Simulation summary

With r2SCAN, we obtain for monoclinic La4Fe6O15 (Cm, no. 8) a heat of formation of -2.5 eV/atom. Calculations on triclinic trizinc bis(orthophosphate) (P-1, no. 2) with r2SCAN yield a modulus of rigidity of 42 GPa and a Young's modulus of elasticity of 110 GPa.